Simulation summary

Crystal  System  Functional  Remark  Result
dissociation of adsorbed BH into adsorbed B and H on Ru(10-15)  -  r2SCAN+rVV10//rev-vdW-DF2  not checked against measurements  reaction energy at infinite separation of the adsorbed species -0.33 eV
OH-terminated amorphous SiO2 (4.1 OH nm⁻²)  reaction O-H* + Zr(NMe2)4 → O-Zr(NMe2)3* + HNMe2 (Zr(NMe2)4 = tetrakis(dimethylamido)zirconium) at a full inhibitor layer of bis(dimethylamino)dimethylsilane (bound by SiMe2(NMe2)2 + H* → SiC4H12N* + C2H7N; 2.1 per nm²), less one molecule per cell,, 1.45 nm² periodic slab model  optB88-vdW//r2SCAN+rVV10  not checked against measurements; one patch of a glass that a learned potential made; the reference layer relaxed to a lower form; the slab has a lower form  reaction energy to the adsorbed products, relative to the separated reactants -2.37 eV; energy of the separated products relative to the separated reactants -1.58 eV
Cp(ads) → cyclo[CCHCHCHCH](ads) + H(ads) on the Si-terminated (111) surface of NiSi2  -  r2SCAN+rVV10//rev-vdW-DF2  not checked against measurements  reaction energy at infinite separation of the adsorbed species -0.07 eV
CH3C(CH2)CH3* dissociation to CH3C(CH2)CH2* + H* at the (321) surface of molybdenum  -  r2SCAN+rVV10//rev-vdW-DF2  not checked against measurements  reaction energy at infinite separation of the adsorbed species -1.04 eV
CCHCH2CHCCHCH2CO* dissociation to CCHCH2CHCCCH2CO* + H* at the (111) surface of iridium  -  rev-vdW-DF2  not checked against measurements  reaction energy at infinite separation of the adsorbed species -0.06 eV
the reaction Cu(iPr-amd)* + H* → Cu* + HiPr-amd* on Cu(111)  HiPr-amd: N,N'-diisopropylacetamidine, iPr-amd: N,N'-diisopropylacetamidinate  r2SCAN+rVV10//rev-vdW-DF2  this method puts whole depositions too far uphill  reaction energy at infinite separation of the adsorbed species 0.24 eV
H atom transfer from adsorbed COH to the Si-terminated (112) surface of tetragonal WSi2, leaving CO*  -  rev-vdW-DF2  not checked against measurements  reaction energy at infinite separation of the adsorbed species -0.54 eV
OH-terminated wz-CoO(0001), 5.7 bridge-bonded OH per nm², a model for cobalt's native oxide  reaction [C4H9S]* + MoCl5 → Cl* + [C4H9S]MoCl4 at a full inhibitor layer of butanethiol (bound by BuSH + OH* → C4H9S* + H2O; 5.7 per nm²), less one molecule per cell,, 1.40 nm² periodic slab model  HSE06-D3(BJ)//r2SCAN+rVV10  not checked against measurements; in the adsorbed product the ligand only bridges to the surface; other bonds change too  reaction energy to the adsorbed products, relative to the separated reactants -1.14 eV
the reaction Hdmap* → dmap* + H* on Ni/Si-terminated NiSi(010) (axes b < a < c)  Hdmap: 1-dimethylamino-2-propanol, dmap: 1-dimethylamino-2-propoxide  optB88-vdW//rev-vdW-DF2  not checked against measurements  reaction energy at infinite separation of the adsorbed species -1.33 eV
AlH2(CH3O)(a) → AlH(CH3O)(a) + H(a) on the Al-terminated (110) face of Al3Ta  -  r2SCAN+rVV10//rev-vdW-DF2  this method puts whole depositions too far uphill  reaction energy at infinite separation of the adsorbed species 0.72 eV
dissociation of adsorbed CH3CHC into adsorbed CH2CHC and H on the Co/Si-terminated CoSi(100) surface  -  RPBE//rev-vdW-DF2  not checked against measurements  reaction energy at infinite separation of the adsorbed species 0.38 eV
H-terminated Si0.5Ge0.5(100)-(2×1) surface with one H per dimer atom  etch step H(g) → H (on its neighbour Ge), with the surface's Ge-Ge parted (the first reaction of H• near the Ge-Ge back bond of (*Ge)2(*SiH)GeH), in-plane supercell area: 1.22 nm2  rev-vdW-DF2//r2SCAN+rVV10  not checked against measurements; one random arrangement of the alloy  ΔE_rxn (separated reactants → product) -1.17 eV
β-Si3N4(0001) with 6.0 OH/nm² and 6.0 NH/nm²  reaction Ru(tmm)(CO)3 → Ru(tmm)(CO)2* + CO (Ru(tmm)(CO)3 = tricarbonyl(trimethylenemethane)ruthenium) at a full inhibitor layer of (dimethylamino)trimethylsilane (bound by SiMe3(NMe2) + H* → SiC3H9* + C2H7N; 2.0 per nm²), less one molecule per cell,, 1.50 nm² periodic slab model  rev-vdW-DF2//r2SCAN+rVV10  not checked against measurements; the slab has a lower form  reaction energy to the adsorbed products, relative to the separated reactants 0.74 eV; energy of the separated products relative to the separated reactants 0.86 eV
Rh(PF3)* → Rh* + PF3* on the Rh(211) surface  -  RPBE//rev-vdW-DF2  this method puts whole depositions too far uphill  reaction energy at infinite separation of the adsorbed species -0.10 eV
Si(100)-(2×1):H with one H per dimer atom  reaction Si-H* + MoOF4 → Si-F* + MoHOF3, 1.18 nm² periodic slab model  HSE06-D3(BJ)//r2SCAN+rVV10 with a ωB97M-V cluster correction  not checked against measurements  reaction energy to the adsorbed products, relative to the separated reactants -0.57 eV; energy of the separated products relative to the separated reactants 0.00 eV; byproduct desorption energy, E_des 0.57 eV
reaction Al(CH3)3* → Al(CH3)2* + CH3* on Al/Ni-terminated NiAl(110) precovered with 7.5 Cl per nm²  periodic surface cell of 0.94 square nanometres  rev-vdW-DF2  this method puts whole depositions too far uphill; the layer rearranges into a higher form than its reference, and a lower one may exist  reaction energy at infinite separation of the adsorbed species -0.61 eV
reaction Cu(iPr-amd)* + H* → Cu* + HiPr-amd* on Al-terminated θ-CuAl2(001)  HiPr-amd: N,N'-diisopropylacetamidine, iPr-amd: N,N'-diisopropylacetamidinate  optB88-vdW//rev-vdW-DF2  this method puts whole depositions too far uphill; the surface itself rearranges  reaction energy at infinite separation of the adsorbed species 0.08 eV